Simulation summary

- GaP in P63/mmc: GFN1-xTB (tight binding) θD from elastic constants 282.7 K; vs measured: GaP (zincblende, F-43m): Debye temperature = 456 K
- Bi2 O2 Te1 in I4/mmm, No. 139: DFT (PBE) average volume per atom 21 Å3/atom
- C2 Fe1 N2 S2 in P-1, No. 2, -1.6% equibiaxial strain in (001): optB88-vdW net spin moment 0.0 μB/atom
- Ca1 Ir1 O6 Sc1 Sr1 in F-43m, No. 216: MACE-MPA-0 (machine-learned potential) average volume per atom 13 Å3/atom